First-principles data

According to r2SCAN+rVV10, an NbOI2-type monolayer of NbOClI (Cl and I on alternate bridges, with the metals paired across Cl) (lowest form kept from a search in a 1×1 cell, on the polar form's lattice, space group P2/m) (remark: not checked against measurements; only roughly relaxed, and may have returned to the polar or another known form) has an energy relative to the polar phase of 5 meV per 8-atom cell, an absolute electrostatic potential step across it of 0.00 V and a thickness from atomic positions (z_max − z_min) of 3.92 angstrom.
According to BEEF-vdW on rev-vdW-DF2 geometries, an ordered monolayer of the phosphonic acid C6H7O3P (R-PO(OH)2 → RPO3H* + ½ H2, R = phenyl) on bare WC(0001), ending in W (3.42 molecules per nm², 1 per cell) (remark: not checked against measurements) has a ΔE_rxn per molecule (vs uncoated surface + gas, negative if favourable) of -2.40 eV and a substrate workfunction (WF) before SAM deposition of 5.09 eV.